Simulation summary

crystal & system & theory & remark & quadrupole coupling C_Q of ⁷¹Ga [MHz] & field-gradient asymmetry η \\
\hline
amorphous gallium-zinc oxide (2:1 Ga:Zn) & Ga atom (bonded to 6 O; 2.93 Å from the defect) at interstitial H (charge -1; as a hydroxyl; nearest metals Zn at 2.4 Å, Zn at 2.5 Å, Zn at 2.6 Å, Zn at 2.8 Å and Ga at 2.8 Å) & DFT-r2SCAN & such values missed their lab check; a learned potential made the glass; metals trap two of the electrons, and in HSE06 such forms are almost never as stable as charge +1; includes a lasting rearrangement of the glass & -14.2 & 0.35 \\